First-principles data

BiCu₂La₅ (No. 140)
functional: r²SCAN
main component Vzz of the EFG tensor at Cu: -2.06 ×10²¹ V/m²
EFG asymmetry parameter η at the Cu site: 0.69
magnitude of the Cu quadrupole coupling constant: 11.0 MHz
highest NQR transition frequency for Cu: 5.92 MHz
main component Vzz of the EFG tensor at Bi: -21.0 ×10²¹ V/m²
EFG asymmetry parameter η at the Bi site: 0.00

Sr6RhPt (Amm2)
functional: r²SCAN+rVV10
main component Vzz of the EFG tensor at Rh: -2.08 ×10²¹ V/m²
EFG asymmetry parameter η at the Rh site: 0.62

MgO₆TeZr (No. 163)
functional: r²SCAN
main component Vzz of the EFG tensor at Mg: 0.32 ×10²¹ V/m²
EFG asymmetry parameter η at the Mg site: 0.00
magnitude of the Mg quadrupole coupling constant: 1.54 MHz
highest NQR transition frequency for Mg: 0.463 MHz
main component Vzz of the EFG tensor at Zr: 10.6 ×10²¹ V/m²
EFG asymmetry parameter η at the Zr site: 0.00

Br₈SnV₃ (No. 166)
functional: r²SCAN+U+rVV10
main component Vzz of the EFG tensor at Sn: 2.53 ×10²¹ V/m²
EFG asymmetry parameter η at the Sn site: 0.00
main component Vzz of the EFG tensor at V: 0.83 ×10²¹ V/m²
EFG asymmetry parameter η at the V site: 0.56
magnitude of the V quadrupole coupling constant: 1.05 MHz
highest NQR transition frequency for V: 0.217 MHz

Zr3Co8Cu (R3m)
functional: r²SCAN
main component Vzz of the EFG tensor at Cu: 0.38 ×10²¹ V/m²
EFG asymmetry parameter η at the Cu site: 0.00
magnitude of the Cu quadrupole coupling constant: 2.03 MHz
highest NQR transition frequency for Cu: 1.01 MHz

B₂H₆MgO₇ (No. 86)
functional: r²SCAN
main component Vzz of the EFG tensor at Mg: 0.77 ×10²¹ V/m²
EFG asymmetry parameter η at the Mg site: 0.74
magnitude of the Mg quadrupole coupling constant: 3.70 MHz
highest NQR transition frequency for Mg: 1.02 MHz
main component Vzz of the EFG tensor at B: 0.36 ×10²¹ V/m²
EFG asymmetry parameter η at the B site: 0.90

Hf₂InRh₂ (No. 127)
functional: r²SCAN
main component Vzz of the EFG tensor at Hf: 22.1 ×10²¹ V/m²
EFG asymmetry parameter η at the Hf site: 0.36
magnitude of the Hf quadrupole coupling constant: 1801 MHz
highest NQR transition frequency for Hf: 381 MHz
main component Vzz of the EFG tensor at Rh: 7.49 ×10²¹ V/m²
EFG asymmetry parameter η at the Rh site: 0.68

CuH₆Na₂Rh (No. 164)
functional: r²SCAN
main component Vzz of the EFG tensor at Cu: -10.9 ×10²¹ V/m²
EFG asymmetry parameter η at the Cu site: 0.00
magnitude of the Cu quadrupole coupling constant: 57.9 MHz
highest NQR transition frequency for Cu: 28.9 MHz
main component Vzz of the EFG tensor at H: 0.88 ×10²¹ V/m²
EFG asymmetry parameter η at the H site: 0.22

Br₆Li₂SnV (No. 146)
functional: r²SCAN+U+rVV10
main component Vzz of the EFG tensor at Sn: 0.58 ×10²¹ V/m²
EFG asymmetry parameter η at the Sn site: 0.00
main component Vzz of the EFG tensor at V: 0.055 ×10²¹ V/m²
EFG asymmetry parameter η at the V site: 0.00
magnitude of the V quadrupole coupling constant: 0.069 MHz
highest NQR transition frequency for V: 0.015 MHz

AgCu₄Yb (No. 216)
functional: r²SCAN
main component Vzz of the EFG tensor at Yb: 0.00 ×10²¹ V/m²
main component Vzz of the EFG tensor at Cu: -4.30 ×10²¹ V/m²
EFG asymmetry parameter η at the Cu site: 0.00
magnitude of the Cu quadrupole coupling constant: 22.9 MHz
highest NQR transition frequency for Cu: 11.4 MHz
main component Vzz of the EFG tensor at Ag: 0.00 ×10²¹ V/m²

Ba₃Ga₃NbO₁₄Si₂ (No. 150)
functional: r²SCAN
main component Vzz of the EFG tensor at Ba: -7.37 ×10²¹ V/m²
EFG asymmetry parameter η at the Ba site: 0.92
magnitude of the Ba quadrupole coupling constant: 42.0 MHz
highest NQR transition frequency for Ba: 23.8 MHz
main component Vzz of the EFG tensor at Ga: -6.82 ×10²¹ V/m²
EFG asymmetry parameter η at the Ga site: 0.01

CuInLu (No. 189)
functional: r²SCAN
main component Vzz of the EFG tensor at Lu: -7.91 ×10²¹ V/m²
EFG asymmetry parameter η at the Lu site: 0.66
magnitude of the Lu quadrupole coupling constant: 668 MHz
highest NQR transition frequency for Lu: 136 MHz
main component Vzz of the EFG tensor at In: -6.82 ×10²¹ V/m²
EFG asymmetry parameter η at the In site: 0.23

Al₆HfTi (No. 123)
functional: r²SCAN
main component Vzz of the EFG tensor at Hf: 0.83 ×10²¹ V/m²
EFG asymmetry parameter η at the Hf site: 0.00
magnitude of the Hf quadrupole coupling constant: 68.0 MHz
highest NQR transition frequency for Hf: 14.6 MHz
main component Vzz of the EFG tensor at Ti: -0.07 ×10²¹ V/m²
EFG asymmetry parameter η at the Ti site: 0.00

Y3AgGa2 (P4/mmm)
functional: r²SCAN
main component Vzz of the EFG tensor at Ag: 1.11 ×10²¹ V/m²
EFG asymmetry parameter η at the Ag site: 0.00
main component Vzz of the EFG tensor at Ga: -3.53 ×10²¹ V/m²
EFG asymmetry parameter η at the Ga site: 0.00
magnitude of the Ga quadrupole coupling constant: 14.6 MHz
highest NQR transition frequency for Ga: 7.31 MHz

AsSSi (No. 2)
functional: r²SCAN+rVV10
main component Vzz of the EFG tensor at Si: 1.92 ×10²¹ V/m²
EFG asymmetry parameter η at the Si site: 0.58
main component Vzz of the EFG tensor at As: -15.6 ×10²¹ V/m²
EFG asymmetry parameter η at the As site: 0.90
magnitude of the As quadrupole coupling constant: 117 MHz
highest NQR transition frequency for As: 66.1 MHz

Ag₂Zn₉Zr (No. 166)
functional: r²SCAN
main component Vzz of the EFG tensor at Zr: 4.45 ×10²¹ V/m²
EFG asymmetry parameter η at the Zr site: 0.00
magnitude of the Zr quadrupole coupling constant: 18.9 MHz
highest NQR transition frequency for Zr: 5.68 MHz
main component Vzz of the EFG tensor at Ag: -0.26 ×10²¹ V/m²
EFG asymmetry parameter η at the Ag site: 0.00